r²SCAN+rVV10 run on P31c Si3N4(10-10) on Pm-3m PbTiO3(110) finished: work of separation = 3.27 J m-2, smallest cross-interface atomic separation = 1.65 Å, interface dipole (ID) = 2.44 eV
r²SCAN+rVV10 run on ζ-Fe2N-type V2C (110) covered by Cu (001) finished: work of separation = 3.50 J m-2, W_adh (upper limit 2 × metal surface energy) = 3.50 J m-2, contact angle = 42.9 deg, separation between the metal and substrate slabs = 1.59 Å
r²SCAN+rVV10 run on cubic PbTe (100)/cubic BeSe (100) interface finished: work of separation = 0.454 J m-2, smallest cross-interface atomic separation = 2.49 Å, interface dipole (ID) = -1.39 eV
r²SCAN+rVV10 run on cubic Ir (110)/orthorhombic YGe3 (010) interface finished: work of separation = 4.87 J m-2, smallest cross-interface atomic separation = 2.53 Å, Φ(Ir) − Φ(YGe3) = 2.37 eV